Simulation summary

## amorphous oxide with a metal composition of In:Ga:Zn = 1:4:1, O atom (bonded to 1 In and 2 Ga at 1.88 to 2.11 Å), sample 2, generated by quenching, no defect introduced
LAK on r2SCAN geometries results
remark: such values missed their lab check; a learned potential made the glass
¹⁷O quadrupolar coupling constant C_Q: 4.72 MHz

## underdense amorphous InGaZnO4 of density 4.75 g/cm³, O atom (bonded to 1 Ga and 3 Zn; 3.85 Å from the defect) at an O vacancy holding two H (charge +2; as one H on metal and a hydroxyl; the missing O was bonded to 2 In and 1 Ga; nearest metals Ga at 1.7 Å, In at 2.0 Å, In at 2.4 Å, Ga at 3.3 Å and Zn at 3.8 Å)
LAK on r2SCAN geometries results
remark: such values missed their lab check; a learned potential made the glass
¹⁷O quadrupolar coupling constant C_Q: -3.02 MHz

## amorphous indium-gallium oxide (1:1 In:Ga), O atom (bonded to 1 In and 2 Ga; 3.56 Å from the defect) at an O vacancy (charge +2; the missing O was bonded to 2 In and 1 Ga; nearest metals In at 2.1 Å, In at 2.7 Å, Ga at 3.0 Å, Ga at 3.1 Å and Ga at 3.2 Å)
r²SCAN results
remark: such values missed their lab check; a learned potential made the glass; includes a lasting rearrangement of the glass
¹⁷O quadrupolar coupling constant C_Q: 5.17 MHz
quadrupole asymmetry parameter η: 0.44

## amorphous oxide with a metal composition of In:Ga:Zn = 2:1:2, O atom (bonded to 2 In and 1 Ga; to 2 In, 1 Ga and 1 Zn without the defect; 2.71 Å from the defect) at an O vacancy holding one H (charge -1; as H on metal; the missing O was bonded to 3 In and 1 Ga; nearest metals Ga at 1.6 Å, In at 2.2 Å, In at 2.4 Å, In at 2.5 Å and Ga at 3.4 Å)
HSE06 on r2SCAN geometries results
remark: such values missed their lab check; a learned potential made the glass; it may ionize in a larger cell; metals trap two of the electrons, and in HSE06 such forms are almost never as stable as charge +1; includes a lasting rearrangement of the glass
¹⁷O quadrupolar coupling constant C_Q: 3.92 MHz

## amorphous In-Ga-Zn oxide (In:Ga:Zn = 1:3:6), O atom (bonded to 1 In, 1 Ga and 1 Zn; 2.84 Å from the defect) at an O vacancy holding one H (charge -1; as H on metal; the missing O was bonded to 1 Ga and 2 Zn; nearest metals Ga at 1.5 Å, Zn at 1.7 Å, Zn at 1.8 Å, Zn at 2.7 Å and Ga at 3.3 Å)
r²SCAN results
remark: such values missed their lab check; a learned potential made the glass; metals trap two of the electrons, and in HSE06 such forms are almost never as stable as charge +1
¹⁷O quadrupolar coupling constant C_Q: 4.66 MHz
quadrupole asymmetry parameter η: 0.60

## amorphous oxide with a metal composition of In:Ga:Zn = 2:1:1, O atom (bonded to 2 In and 2 Zn; to 2 In and 1 Zn without the defect; 3.42 Å from the defect) at interstitial H (charge +1; as a hydroxyl; nearest metals Zn at 2.3 Å, Ga at 2.4 Å, Zn at 2.9 Å, Zn at 3.0 Å and In at 3.0 Å)
r²SCAN results
remark: such values missed their lab check; a learned potential made the glass; the structure isn't a minimum in HSE06
¹⁷O quadrupolar coupling constant C_Q: -1.72 MHz
quadrupole asymmetry parameter η: 0.72

## amorphous In-Ga-Zn oxide (In:Ga:Zn = 3:1:2), O atom (bonded to 2 In, 1 Ga and 1 Zn; 3.04 Å from the defect) at an O vacancy holding two H (charge +2; as one H on metal and a hydroxyl; the missing O was bonded to 2 In and 1 Ga; nearest metals In at 2.1 Å, In at 2.4 Å, Ga at 2.4 Å, Ga at 3.2 Å and Zn at 3.5 Å)
r²SCAN results
remark: such values missed their lab check; a learned potential made the glass
¹⁷O quadrupolar coupling constant C_Q: -1.88 MHz
quadrupole asymmetry parameter η: 0.82

## amorphous oxide with a metal composition of In:Ga:Zn = 5:1:6, O atom (bonded to 2 In, 1 Ga and 1 Zn; 2.69 Å from the defect) at an O vacancy (charge 0; the missing O was bonded to 2 In, 1 Ga and 1 Zn; nearest metals Ga at 1.6 Å, In at 1.8 Å, Zn at 2.3 Å, In at 2.7 Å and In at 3.5 Å)
LAK on r2SCAN geometries results
remark: such values missed their lab check; a learned potential made the glass
¹⁷O quadrupolar coupling constant C_Q: 3.62 MHz

## amorphous oxide with a metal composition of In:Ga:Zn = 10:1:1, O atom (of a hydroxyl; neighbours Zn at 2.13 Å (which has 5 O), In at 2.20 Å (6 O), In at 2.28 Å (5 O); H at 1.003 Å; 1.0 Å from the defect) at interstitial H (charge +1; as a hydroxyl; nearest metals Zn at 2.4 Å, In at 2.6 Å, Ga at 2.6 Å, In at 2.7 Å and In at 2.8 Å)
r²SCAN results
remark: such values missed their lab check; a learned potential made the glass
¹⁷O quadrupolar coupling constant C_Q: -3.69 MHz
quadrupole asymmetry parameter η: 0.66

## glassy Ga2O3, O atom (bonded to 3 Ga; 3.66 Å from the defect) at interstitial H (charge -1; as H on metal; nearest metals Ga at 1.6 Å, Ga at 1.9 Å, Ga at 2.8 Å, Ga at 2.9 Å and Ga at 2.9 Å)
HSE06 on r2SCAN geometries results
remark: such values missed their lab check; a learned potential made the glass; usually not the lowest form at this charge
¹⁷O quadrupolar coupling constant C_Q: 5.73 MHz

## amorphous oxide with a metal composition of In:Ga:Zn = 4:2:3, O atom (neighbours Ga at 1.82 Å (which has 4 O), Zn at 2.04 Å (3 O), In at 2.10 Å (5 O); 2.38 Å from the defect) at an O vacancy (charge +2; the missing O was bonded to 2 In, 1 Ga and 1 Zn; nearest metals Zn at 1.8 Å, Ga at 2.5 Å, In at 2.6 Å, In at 2.7 Å and Zn at 3.5 Å)
r²SCAN results
remark: such values missed their lab check; a learned potential made the glass; the structure isn't a minimum in HSE06
¹⁷O quadrupolar coupling constant C_Q: 4.47 MHz
quadrupole asymmetry parameter η: 0.15

## amorphous Ga-Zn oxide (Ga:Zn = 1:1), O atom (bonded to 1 Ga and 2 Zn; 2.52 Å from the defect) at an O vacancy holding two H (charge +2; as one H on metal and a hydroxyl; the missing O was bonded to 2 Ga and 1 Zn; nearest metals Ga at 1.7 Å, Ga at 2.1 Å, Zn at 2.2 Å, Zn at 3.3 Å and Zn at 3.5 Å)
HSE06 on r2SCAN geometries results
remark: such values missed their lab check; a learned potential made the glass
¹⁷O quadrupolar coupling constant C_Q: 4.78 MHz

## amorphous gallium-zinc oxide (1:2 Ga:Zn), O atom (neighbours Ga at 1.82 Å (which has 4 O), Zn at 2.00 Å (4 O), Zn at 2.09 Å (5 O), Ga at 2.14 Å (5 O); 3.15 Å from the defect) at an O vacancy holding two H (charge 0; as two H on metals; the missing O was bonded to 2 Ga and 1 Zn; nearest metals Ga at 1.8 Å, Zn at 2.0 Å, Zn at 2.5 Å, Zn at 2.6 Å and Zn at 3.5 Å)
r²SCAN results
remark: such values missed their lab check; a learned potential made the glass; includes a lasting rearrangement of the glass
¹⁷O quadrupolar coupling constant C_Q: -2.99 MHz
quadrupole asymmetry parameter η: 0.21

## amorphous indium-gallium oxide (2:1 In:Ga), O atom (bonded to 3 In; 3.98 Å from the defect) at interstitial H (charge +1; as a hydroxyl; nearest metals Ga at 2.5 Å, Ga at 2.6 Å, Ga at 2.6 Å, In at 2.8 Å and In at 2.9 Å)
r²SCAN results
remark: such values missed their lab check; a learned potential made the glass
¹⁷O quadrupolar coupling constant C_Q: 3.95 MHz
quadrupole asymmetry parameter η: 0.36

## amorphous indium-gallium oxide (1:5 In:Ga), O atom (bonded to 3 Ga; 2.55 Å from the defect) at interstitial H (charge +1; as a hydroxyl; nearest metals Ga at 2.5 Å, Ga at 2.5 Å, Ga at 2.7 Å, Ga at 2.8 Å and Ga at 3.1 Å)
LAK on r2SCAN geometries results
remark: such values missed their lab check; a learned potential made the glass
¹⁷O quadrupolar coupling constant C_Q: 4.61 MHz

## amorphous indium-gallium oxide (1:2 In:Ga), O atom (bonded to 1 In and 2 Ga at 1.85 to 2.17 Å), sample 1, generated by quenching, no defect introduced
r²SCAN results
remark: such values missed their lab check; a learned potential made the glass
¹⁷O quadrupolar coupling constant C_Q: 6.17 MHz
quadrupole asymmetry parameter η: 0.06